DFT results

Q: What does r2SCAN give for Al-terminated CsCl-type NiAl(100) with 3.8 Cl atoms per nm², deposited at random and annealed (averaged over 2 independent structures, in-plane cell area 131 Å²)?
A: The average Al–Cl bond length between deposited atoms and the substrate is 2.34 Å.

Task: estimate the r2SCAN result for the Al-terminated (100) surface of CsCl-type RuAl with one Cl adatom per supercell (surface cell area 142 Å²).
Answer: average Al–Cl bond length between deposited atoms and the substrate 2.21 Å